Calculated properties

Task: estimate the r2SCAN result for MgIr$_{2}$Ga (P4/mmm) ((100)-plane biaxial strain: +0.75%).
Answer: lowest zone-centre optic mode frequency (negative when imaginary) 89.45 cm⁻¹

Task: estimate the PBEsol result for GaAl4As5 (I-4).
Answer: lowest zone-centre optic mode frequency (negative when imaginary) 98.29 cm⁻¹, mean clamped-ion dielectric constant 10.19, directionally averaged long-wavelength refractive index 3.192 and birefringence (n$_{e}$ − n$_{o}$) -0.002